Computed values

We ran DFT (PBEsol) on a Sb dopant on a P site (Sb_P) in LaRhP (I4_1md, no. 109) (1 in 10) and found that its substitution energy is 1.18 eV.
When a Nb dopant on a Pt site (Nb_Pt) in L12 Fe3Pt (Pm-3m, no. 221) (1 in 8) is calculated with DFT (PBEsol), the substitution energy is 0.64 eV.
When a Lu dopant on a Pd site (Lu_Pd) in Cu3Au-type PdCu3 (1 in 8) is calculated with hybrid DFT (HSE06), the substitution energy is 0.70 eV.
We ran hybrid DFT (HSE06) on a W dopant on a Zr site (W_Zr) in ZrNbSi2As2 (P4mm, no. 99) (1 in 4) and found that its substitution energy is 1.98 eV.
We ran hybrid DFT (HSE06) on a Se dopant on a Si site (Se_Si) in chalcopyrite CdSiP2 (1 in 8) (remark: doubtful: it includes the strain energy of another functional's geometry) and found that its substitution energy is 3.37 eV.
When a Co dopant on a Li site (Co_Li) in K2LiSb (Cmcm, no. 63) (1 in 8) is calculated with hybrid DFT (HSE06), the substitution energy is 0.64 eV.
When Se substituting for As (next to 4 In) in In4Ga3As3Sb4 (P1) (1 in 6) is calculated with DFT (LDA) (remark: doubtful: it includes the strain energy of another functional's geometry), the substitution energy is -0.20 eV.
When Sr substituting for Ca in Ca2NI (P63/mmc) (1 in 16) is calculated with AM05 (remark: doubtful: it includes the strain energy of another functional's geometry), the substitution energy is 0.21 eV.
We ran DFT (PBEsol) on a P dopant on an O site (P_O) in zircon-type LuVO4 (1 in 24) and found that its substitution energy is 6.93 eV.
When a Sn dopant on an In site (Sn_In) (next to 2 As and 2 P) in In5P2As2Sb (Cm, no. 8) (1 in 15) is calculated with SG4 (remark: doubtful: it includes the strain energy of another functional's geometry), the substitution energy is 0.83 eV.
When a B dopant on a C site (B_C) (site 1 of 2) in Ti8C4N3O (R-3m, no. 166) (1 in 8) is calculated with DFT (r2SCAN), the substitution energy is 1.24 eV.
We ran vdW-DF-C09 on Pb substituting for In in SrInB2O6 (R-3) (1 in 4) (remark: doubtful: it includes the strain energy of another functional's geometry) and found that its substitution energy is 0.80 eV.